Simulation summary

amorphous indium gallium zinc oxide with an atomic ratio of In:Ga:Zn = 2:3:1, O atom (neighbours Ga at 1.85 Å (which has 4 O), Zn at 2.04 Å (5 O), In at 2.10 Å (5 O)), defect-free quenched model 2 in its rearranged, lower-energy state, convolved with a 1 eV broadening function, energy axis calibrated on the observed ZnO peak by r²SCAN with half a core hole (remark: not checked against measurements; a learned potential made the glass) => O K-edge absorption intensity at the top of peak 1 of 3 (as a cross section) 1.01 Mb, cross section at the 2nd of 3 maxima in the O K-edge NEXAFS 0.93 Mb, O K-edge XANES peak cross-section (peak 3 of 3) 0.49 Mb
amorphous indium gallium zinc oxide with an atomic ratio of In:Ga:Zn = 2:1:3, In atom (bonded to 5 O; 3.50 Å from the defect) at an O vacancy holding one H (charge -1; as H on metal; the missing O was bonded to 2 In and 2 Zn; nearest metals Zn at 1.7 Å, In at 1.8 Å, Zn at 2.0 Å, In at 2.4 Å and In at 3.5 Å) by r2SCAN (remark: such values missed their lab check, which had only other elements; a learned potential made the glass; it may ionize in a larger cell; metals trap two of the electrons, and in HSE06 such forms are almost never as stable as charge +1) => ¹¹⁵In C_Q -297 MHz, EFG asymmetry parameter η 0.71